| compound | case | method | remark | largest N-Hf-Si angle [degrees] |
|---|---|---|---|---|
| gaseous Hf(SiH3)(NMe2)3⁻ | doublet, anion of: tris(dimethylamido)(silyl)hafnium | ωB97X-D3(BJ) | the ion is at best metastable | 121 |